Computed values

(100) ScF₃ at the fivefold site, top Sc atom (originally bonded to 5 F) carrying 1 OiPr (the surface has 1 F fewer), 1.62 nm² cell by r2SCAN+rVV10 (remark: includes a rearrangement of the surface) -> Bader charge of the Sc atom 2.23 e, total Bader charge of the ligands -0.61 e, outward displacement of the Sc atom 0.01 Å, length of the Sc atom's shortest bond to the surface 1.95 Å, number of the Sc atom's remaining bonds to the surface 4
ordered AlSb₀.₁₂₅As₀.₈₇₅ [F4̄3m, No. 216], point defect Sc_Al, an ordered alloy, on the 16e site with 4 As neighbours at a mean 2.48 Å by r2SCAN -> Bader charge of the Sc atom (defect charge 0) 1.70 e